lanthanum orthotantalate (LaTaO4) (space group P2/c) (applied [001]–[010] shear of +4.5%) was studied in GGA-PBE, where its computed minimum direct energy gap equals 4.116 eV.

carbon dioxide (CO2) (space group P43212) was studied in PBE0@PBE, where its computed minimum direct energy gap equals 10.02 eV.

O2 Pb1 Sn1 (space group Cmc21) was studied in r²SCAN, where its computed minimum direct energy gap equals 2.007 eV.

Ag3 F8 H4 Li1 (space group R-3m) (at a pressure of 1.5 GPa) was studied in PBE0@PBE, where its computed minimum direct energy gap equals 4.670 eV.